Simulation summary

At the r²SCAN+U level, MnGeTeO6 in P-31c, No. 163 shows a sizes of spin moments (with spin-orbit coupling, Mn) of 4.35 μB.
According to DFT-r2SCAN, Sr2Pt3AuSn4 in P-4m2, No. 115 has a mean Bader basin volume (Sr) of 19.4 Å³, a mean Bader basin volume (Pt) of 28.0 Å³, a mean Bader basin volume (Au) of 25.8 Å³ and a mean Bader basin volume (Sn) of 21.8 Å³.
At the DFT-r2SCAN level, Zr3NiPt2Zn3 in P-62m shows a resistivity times mean free path along worst axis of 20.5 ×10⁻¹⁶ Ω m².
At the r²SCAN+rVV10 level, RbGdTe2 in R-3m shows a mean Bader charge (Rb) of 0.78 e, a mean Bader charge (Gd) of 1.78 e and a mean Bader charge (Te) of -1.28 e.
At the r²SCAN shifted to the HSE06 gap level, Dy2Te4SO14 in P-1 shows a refractive index at 589 nm (at 18° from b) of 1.94, a refractive index at 589 nm (at 41° from c) of 2.02 and a refractive index at 589 nm (at 20° from a) of 2.06.
According to DFT-r2SCAN, Cu2NiSiSe4 in Fmm2, No. 42 has a mean Bader basin volume (Cu) of 14.7 Å³, a mean Bader basin volume (Ni) of 14.6 Å³, a mean Bader basin volume (Si) of 9.5 Å³ and a mean Bader basin volume (Se) of 27.7 Å³.
At the r²SCAN+rVV10 shifted to the HSE06 gap level, K3Ce2PrS6 in C2/m, No. 12 shows a refractive index at 589 nm (perpendicular to the ab plane) of 1.99, a refractive index at 589 nm (along b) of 2.11 and a refractive index at 589 nm (along a) of 2.11.
At the DFT-r2SCAN level, La8Co2C in C2/m shows an elastic constant (C44) of 6.2 GPa, an elastic constant (C55) of 17.9 GPa, an elastic constant (C66) of 7.6 GPa, an elastic constant (C15) of -10.4 GPa, an elastic constant (C25) of -6.8 GPa and an elastic constant (C35) of -2.8 GPa.